Within PBEsol on HSE06 geometries, an interstitial hydrogen atom adjacent to fluorine substituting for oxygen in theta-Al2O3 (S = 1/2 center of charge +1 and roughly C1 symmetry, on the O site coordinated by 3 Al at 1.83 Å on average) (remark: this charge is never the stable one) is found to have a total net spin on aluminum atoms of 0.10 electrons, a total net spin on fluorine atoms of 0.03 electrons, a total net spin on hydrogen atoms of 0.47 electrons and a total net spin on oxygen atoms of 0.39 electrons.
Within r2SCAN on HSE06 geometries, sulfur substituting for nitrogen adjacent to beryllium substituting for aluminum in w-AlN (q = +1, S = 1/2, approximate Cs symmetry) is found to have a total net spin on aluminum atoms of 0.01 electrons, a total net spin on beryllium atoms of 0.01 electrons, a total net spin on nitrogen atoms of 0.95 electrons and a total net spin on sulfur atoms of 0.04 electrons.